r²SCAN+rVV10 predicts that the etch step (*Ge)2(*SiH)Ge(OH) + H2O(g) + H2O(g) → (*Ge)(*SiH)Ge(OH)2 + *GeH + H2O(g) (H2O breaking the Ge-Ge back bond, with a second H2O as the proton's relay) on (2×1)-reconstructed Si0.5Ge0.5(100) surface with each dimer atom terminated by one hydrogen atom (1.22 nm² surface cell) (remark: one random arrangement of the alloy) has a Ge-O distance at the transition state (a bond that the reaction forms) of 1.88 Å, a O-H distance at the transition state (a bond that the reaction forms) of 1.07 Å, a Ge-H distance at the transition state (a bond that the reaction forms) of 1.82 Å, an O-H bond length at the saddle point, shorter of two broken bonds of 1.23 Å, a transition-state O-H bond length, longer of the two bonds broken of 1.39 Å and a scissile Ge–Ge bond length in the transition-state geometry of 3.40 Å.